Calculated properties

Ti5Si3 in P63/mcm, interstitial O, most stable site, O next to 6 Ti, O taken from O2 gas by r²SCAN+rVV10 on rescaled r²SCAN geometries (remark: not checked against measurements) => heat of solution without zero-point correction -5.88 eV, solution energy E_sol with r²SCAN ZPE -5.86 eV
amorphous silicon oxycarbide with 9% C and no H (modelled as Si42C10O64), one Cl2 molecule, at one cell's lowest site, centred 3.26 Å from the nearest atom of the undisturbed glass, closest contact Cl to O 3.04 Å by r²SCAN on r²SCAN+rVV10 geometries (remark: not checked against measurements; the glass is a bond-switching model; for the intact gas, which may also react with the glass) => E(host + dissolved gas) − E(host) − E(free gas) -0.23 eV
excess Ru atom in non-crystalline LaAlO3, charge +1, Fermi level at mid-gap, mean over cells' lowest sites by HSE06 on r²SCAN geometries (remark: not checked against measurements; a learned potential made the glass) => E_sol vs. isolated Ru atom -3.00 eV
excess Sn atom in non-crystalline Ru37Ta37N26, relaxed from the largest voids, mean over sites by RPBE on r²SCAN geometries (remark: not checked against measurements; a learned potential made the glass) => solution energy referenced to bulk Sn 1.86 eV
Ti2AlC in P63/mmc, B trapped at a vacancy of Al, B next to 4 Al and 4 Ti, including the vacancy's formation, B taken from B2H6 with release of H2, removed Al referred to the pure element by PBEsol on rescaled r²SCAN geometries (remark: not checked against measurements) => heat of solution without zero-point correction 2.46 eV, solution energy E_sol with r²SCAN ZPE 2.07 eV
BPSG (Si28B6P4O75 model, Si:B:P = 14:3:2), one triplet O2 molecule, at one cell's lowest site, centred 3.11 Å from the nearest atom of the undisturbed glass, closest contact O to O 3.05 Å by rev-vdW-DF2 on r²SCAN+rVV10 geometries (remark: not checked against measurements; the glass is a bond-switching model; the search can miss sites where the gas takes an electron or reacts) => E(host + dissolved gas) − E(host) − E(free gas) -0.26 eV
densified amorphous SiO2, one Xe atom, at one cell's lowest site, centred 2.95 Å from the nearest atom of the undisturbed glass, closest contact Xe to O 3.15 Å by rev-vdW-DF2 on r²SCAN+rVV10 geometries (remark: not checked against measurements; the glass is a bond-switching model) => E(host + dissolved gas) − E(host) − E(free gas) 0.13 eV
excess La atom in non-crystalline Al2SiO5, charge 0, mean over cells' lowest sites by r²SCAN+rVV10 on r²SCAN geometries (remark: not checked against measurements; a learned potential made the glass; charge or spin leaves the guest in some cells) => solution energy referenced to bulk La -1.26 eV, E_sol vs. isolated La atom -5.48 eV
cobalt metal in P63/mmc, O interstitial defect, ferromagnetic, most stable site, O next to 6 Co, O taken from O2 gas by r²SCAN on rescaled RPBE geometries (remark: the same calculation in RPBE missed its lab check on heats of solution; this functional tends to overestimate metals' moments) => heat of solution without zero-point correction -0.34 eV, solution energy including RPBE zero-point energy -0.31 eV
added molybdenum atom in borosilicate glass with B:Si = 4:15, charge 0, mean over cells' lowest sites by DD-PBE0 on r²SCAN geometries (remark: not checked against measurements; the glass is a bond-switching model) => E_sol vs. isolated Mo atom -0.04 eV
tantalum(IV) carbide in Fm-3m, F trapped at a vacancy of C, F next to 6 Ta and 12 C, including the vacancy's formation, F taken from F2 gas, removed C referred to the pure element by RPBE on rescaled r²SCAN geometries (remark: not checked against measurements) => heat of solution without zero-point correction -1.08 eV, solution energy E_sol with r²SCAN ZPE -1.08 eV
excess Mo atom in non-crystalline Si2N2O, charge +2, Fermi level at mid-gap, mean over cells' lowest sites by r2SCAN meta-GGA (remark: not checked against measurements; a learned potential made the glass; the guest binds to a flaw of the glass in some cells) => solution energy referenced to bulk Mo 4.30 eV, E_sol vs. isolated Mo atom -1.31 eV